Simulation summary

Calculations on adsorbed CHCCHC on Ir(211) with rev-vdW-DF2 yield a shortest bond from adsorbate C to surface Ir of 1.99 Å, a longest C-C bond length within the adsorbate of 1.46 Å and a C-H bond length within the adsorbate of 1.10 Å. With r²SCAN-D4//ωB97X-D3(BJ), we obtain for gaseous PS⁻ (triplet, anion of: phosphorus monosulfide) (remark: the singlet is spin-contaminated, so the true gap is probably about twice this) an electronic energy of the singlet relative to the triplet of 0.22 eV. Calculations on a W-on-Ga substitution (W<sub>Ga</sub>) in β-Ga<sub>2</sub>O<sub>3</sub> (in its lowest form at each charge) with DFT-r2SCAN (remark: not checked against measurements) yield a transition level above valence band (+3/+2) of 1.26 eV, a pressure coefficient of the transition level's height above the valence band (+3/+2) of -9 meV/GPa and a pressure coefficient of the transition level's depth below the conduction band (+3/+2) of 54 meV/GPa. With HSE06-D3(BJ)//r²SCAN+rVV10, we obtain for the reaction O-InMe2* + O3 → O-InMe(CH2-OOOH)* (oxidant's insertion; following O-H* + InMe3 → O-InMe2* + CH4; the grafted In is bonded to one O and one OH of the surface) on α-cristobalite SiO2(101) with 4.9 single silanols per nm² (1.63 nm² cell) (remark: not checked against measurements; an electron probably moves on adsorption; the surface has already gained unpaired spins) an adsorption energy before reaction (negative if bound) of -0.44 eV. With B3LYP-D4/C-PCM, we obtain for the reaction in which HO<sub>2</sub>⁻ in water oxidizes the silicon–silicon bond of the Si model cluster SiH(SiH<sub>3</sub>)<sub>2</sub>-SiH<sub>3</sub> (3 further explicit waters, etchant at 1 mol/L, multistep oxidation) (remark: this method missed its lab check) a Gibbs energy rise at 25 °C (between the two points that set ωB97M-V's barrier) of 55.9 kJ/mol. Calculations on dissociative electron capture by gaseous NbO<sub>2</sub>Br to give NbOBr⁻ and atomic oxygen with CCSD(T)//ωB97X-D3(BJ) (remark: not checked against measurements; some of this molecule's thresholds have a large triples correction) yield a thermochemical threshold energy at 0 K of 5.09 eV. With LAK on r²SCAN geometries, we obtain for an In atom (with a share of the trapped electrons; neighbours O at 2.15 and 2.26 Å; nearest metal Ga at 2.87 Å; 3.63 Å from the defect) at an O vacancy holding one H (charge -1; as H on metal; the missing O was bonded to 3 In; nearest metals In at 1.6 Å, In at 2.1 Å, Ga at 3.1 Å, In at 3.5 Å and In at 3.6 Å) in In-Ga-O in the amorphous phase (In:Ga at. ratio 1:1) (remark: such values missed their lab check, which had only other elements; a learned potential made the glass; it may ionize in a larger cell; metals trap two of the electrons, and in HSE06 such forms are almost never as stable as charge +1) a quadrupole coupling C_Q of ¹¹⁵In of -392 MHz and a field-gradient asymmetry η of 0.65. Calculations on an O atom (bonded to 2 In and 1 Ga; 3.30 Å from the defect) at interstitial H (charge -1; as H on metal; nearest metals In at 1.7 Å, Ga at 1.9 Å, Zn at 2.9 Å, Ga at 3.0 Å and Ga at 3.2 Å) in amorphous phase of In-Ga-Zn-O with 3:1:2 cation stoichiometry with LAK on r²SCAN geometries (remark: such values missed their lab check; a learned potential made the glass; usually not the lowest form at this charge) yield a quadrupole coupling C_Q of ¹⁷O of 5.15 MHz. With scalar-relativistic ωB97M-V, we obtain for an isolated system of one neutral chlorine atom and one neutral nickel atom (lowest electronic state found, relative to the separate atoms) (remark: not checked against measurements) an interaction energy (0.5 Å apart) of 911.2 eV, an interaction energy (0.6 Å apart) of 511.3 eV, an interaction energy (0.7 Å apart) of 278.2 eV, an interaction energy (0.8 Å apart) of 156.8 eV, an interaction energy (0.9 Å apart) of 92.77 eV and an interaction energy (1 Å apart) of 57.13 eV. With harmonic transition-state theory on rev-vdW-DF2, we obtain for the reaction Rh(acac)3* → Rh(CH3C(O)CHC(CH2)O)(acac)2* + H* on Si-terminated MnP-type RhSi(011) (axes b < a < c) (acac: acetylacetonate) (remark: this method missed its lab check on barriers; the barrier may be too low, as DFT didn't follow the whole path) a log10 of the forward rate constant in s⁻¹ (200 °C) of 5.1, a log10 of the forward rate constant in s⁻¹ (300 °C) of 6.4, a log10 of the forward rate constant in s⁻¹ (400 °C) of 7.3, a log10 of the backward rate constant in s⁻¹ (300 °C, per site at unit coverages) of -12.0 and a log10 of the reaction probability per collision from the gas (300 °C) of -0.3. With scalar-relativistic r²SCAN, we obtain for an isolated pair of neutral Te and Ba atoms (lowest electronic state found, positive if the Ba end is positive) a dipole moment (2.4 Å apart) of 7.91 D and a dipole moment (2.6 Å apart) of 9.59 D. Calculations on the gas-phase protolysis Pt(MeCp)(CH3)3 + N2H4 → Pt(NH2NH)(MeCp)(CH3)2 + CH4 with PBE0-D3(BJ)//ωB97X-D3(BJ) (remark: the same calculation in ωB97M-V missed its lab check on transition metals' reaction enthalpies) yield a reaction enthalpy at 298 K of -5.8 kJ/mol. Calculations on a shorted capacitor of tetragonal (P4mm) BaTiO3 (001) between Au(001) electrodes (16 cation planes thick, ending in TiO2 below and BaO above, fcc Au strained to fit the film, abrupt single-domain model, polarized toward the top interface, reached by spontaneous reversal from the opposite polarity) with TASK on r²SCAN+rVV10 geometries (remark: not checked against measurements; sensitive to the k-mesh; a band edge is near the Fermi level in r2SCAN+rVV10, so carriers may spill into the film) yield an out-of-plane electric field in the film (negative if it opposes the polarization) of 0.6 MV/cm. Calculations on the rutile modification of TiO<sub>2</sub> ((101) film strained 50% of the way to the lattice of MoO2, space group P1, the ideal rutile cell's axes, single domain at 0 K and fixed strain) with r²SCAN+rVV10 with PBEsol's Born charges and ε∞ (remark: this method missed its lab check; its symmetry isn't settled; undoped rutile TiO2 comes out much too soft) yield a lowest principal static permittivity of 140, a middle principal static permittivity of 197 and a highest principal static permittivity of 397. Calculations on the H-Cd pair (H<sub>i</sub>–Cd<sub>Ga</sub>) in GaP (charge 0, C3v symmetry, local vibrational mode: the 3rd highest of 4, 2-fold degenerate, in a phonon gap) with DFT-r2SCAN (remark: its lab check passed, but had no case like this; less sure, as it changed much in a smaller cell) yield a harmonic wavenumber of 316 cm-1. With HSE06 on r²SCAN+rVV10 geometries, we obtain for perovskite-type BaZrO<sub>3</sub> ((001) film at 0% biaxial strain, space group I4/mcm) (remark: not checked against measurements; its symmetry isn't settled) a theoretical band gap of 4.75 eV. Calculations on gaseous GaH3(NHMe2) (name: (dimethylamine)trihydridogallium) with ωB97M-V//ωB97X-D3(BJ) yield a H 1s share of the orbital emptied by vertical ionization of 67 %, a Ga 4p share of the orbital emptied by vertical ionization of 28 %, a share of the orbital emptied by vertical ionization that lies outside the free atoms' occupied shells of 4 % and a root-mean-square radius of the orbital emptied by vertical ionization of 1.7 Å. With DFT-r2SCAN, we obtain for a Zn atom (bonded to 4 O; 3.07 Å from the defect) at interstitial H (charge -1; as a hydroxyl; nearest metals Ga at 2.4 Å, Ga at 2.4 Å, Zn at 2.6 Å, Zn at 3.1 Å and Zn at 3.1 Å) in am-InGaZnO<sub>4</sub> (remark: such values missed their lab check; a learned potential made the glass; metals trap two of the electrons, and in HSE06 such forms are almost never as stable as charge +1; includes a lasting rearrangement of the glass) a quadrupole coupling C_Q of ⁶⁷Zn of 33.2 MHz and a field-gradient asymmetry η of 0.75. With r²SCAN+rVV10, we obtain for wurtzite Al0.67Sc0.33N with In on 4.17% of the cation sites (stress-free, one quasi-random Al30Sc16In2N48 cell) a mean Born effective charge of N (perpendicular to c) of -2.76 e and a mean Born effective charge of N (along c) of -2.93 e. Calculations on an isolated system of one neutral titanium atom and one neutral iridium atom (lowest electronic state found, head-on collision, by centre-of-mass energy) with scalar-relativistic PBE0 (remark: not checked against measurements; lacks spin-orbit coupling, which matters here) yield a distance of closest approach (at 1 eV) of 1.560 Å, a distance of closest approach (at 3 eV) of 1.516 Å, a distance of closest approach (at 10 eV) of 1.414 Å, a distance of closest approach (at 30 eV) of 1.264 Å and a distance of closest approach (at 100 eV) of 1.052 Å. With r²SCAN+rVV10, we obtain for the reaction S(surface) + 1/2 F2(g) → F(surface) + 1/2 S2(g) on monolayer MoS2, after replacing 1.4 S per nm² by F (1.40 nm² cell) (remark: not checked against measurements) a mean reaction energy (from zero up to this coverage) of 0.04 eV. Calculations on the coherent twin boundary through the anions on (111) in PbTe (space group Fm-3m) (repeated every 30 Å) with DFT-r2SCAN (remark: not checked against measurements) yield a theoretical band gap narrowing of 0.085 eV, a valence band edge relative to the perfect crystal's of 0.033 eV and a conduction band edge relative to the perfect crystal's of -0.052 eV. Calculations on the gas-phase ion-pair dissociation e⁻ + CFClI → CFCl⁺ + I⁻ + e⁻ with r²SCAN-D4//ωB97X-D3(BJ) (remark: not checked against measurements) yield a thermochemical threshold energy at 0 K of 8.36 eV. Calculations on wz-ZnO:Na,Al with 16.7% Na and 16.7% Al as percentages of all cation sites (stress-free, one quasi-random Zn32Na8Al8O48 cell) with DFT-HSE06 (remark: this method missed its lab check) yield a theoretical band gap (counting any defect levels) of 2.23 eV.